Compound & Symmetry & System & Functional & Mean outward NN displacement Δr around the defect [Å] & Maximum displacement of a host atom from its unrelaxed position [Å] \\
\hline
K$_2$AgCuF$_6$ & No. 139 & V$_{\mathrm{F}}$ (q = 0), 30-atom simulation cell & DFT (r2SCAN) & -0.106 & 0.247 \\
Sn$_2$Ge$_2$STe$_3$ & No. 6 & V$_{\mathrm{Te}}$ (q = 0) (next to 1 Ge and 2 Sn), 32-atom simulation cell & r²SCAN+rVV10 & -0.590 & 0.651 \\
ZrTiNb$_2$N$_4$ & No. 156 & V$_{\mathrm{N}}$ (q = 0) (next to 3 Nb and 3 Zr), 32-atom simulation cell & DFT (r2SCAN) & 0.013 & 0.037 \\
W$_3$GaAl$_3$Ge$_2$ & No. 5 & V$_{\mathrm{Al}}$ (q = 0) (next to 3 Ga, 2 Ge and 5 W), 27-atom simulation cell & DFT (r2SCAN) & -0.043 & 0.182 \\
ScSbSeTe$_2$ & No. 1 & Te$_{\mathrm{Sb}}$ (q = 0) (site 2 of 3), 30-atom simulation cell & r²SCAN+D3(BJ) & 0.024 & 0.120 \\
Ag$_2$MnCl$_5$ & No. 1 & Mn$_{\mathrm{Ag}}$ (q = 0) (4-fold site), 32-atom simulation cell & DFT (PBEsol) & -0.226 & 1.649 \\
Cs2SiH6 & P-3m1 & neutral Si vacancy, 54-atom cell & DFT (r2SCAN) & -0.403 & 2.321 \\
orthorhombic Ga2Se3 & Imm2 & neutral Se vacancy (3-fold site), 45-atom cell & DFT (r2SCAN) & -0.365 & 0.735 \\